Formula, Symmetry, System, Theory, Result
BeCd4S5, R3m, -, DFT (PBEsol), electron band mass 0.15 m0
HfZr2S3Se3, Cm, +1.6% biaxial strain in the (001) plane, r²SCAN+D3(BJ), directionally averaged hole effective mass (harmonic mean) 0.735 m0; elastic strain energy 5.645 meV atom⁻¹; average in-plane stress (tensile positive) 2.365 GPa